Computed values

With HSE06 at r2SCAN's lattice, we obtain for a Zr–H defect pair (Zr$_\text{Hf}$–H$_\text{i}$) in monoclinic HfO$_{2}$ (C1-symmetric defect with net charge -1) a length of the shortest H–Hf bond at the defect center of 2.009 Å.